Calculations on cyclo[CCHCH(O)CH₂CH₂CH]_ad + O_ad → cyclo[CCCH₂CH₂CH(O)CH]_ad + OH_ad on the (0001) surface of Ru with optB88-vdW//rev-vdW-DF2 (remark: the same calculation in rev-vdW-DF2 missed its lab check) yield a reaction barrier referenced to the separately adsorbed reactants of 1.52 eV. With r2SCAN+rVV10//rev-vdW-DF2, we obtain for the reaction H₂O* + Br* → HBr* + OH* on Mo(110) precovered with 6.2 Br per nm² (lateral cell area: 1.12 nm²) (remark: the same calculation in rev-vdW-DF2 missed its lab check on clean surfaces' barriers; the barrier may be too high, as the path starts above the reactants' lowest state; the saddle is mainly another motion than the bond's breaking) a reaction barrier referenced to the separately adsorbed reactants of 1.68 eV, an activation energy of the reverse reaction from the separately adsorbed products of 0.53 eV and a difference in gas-referenced transition-state energy between the covered and clean surfaces (covered − clean) of 0.62 eV.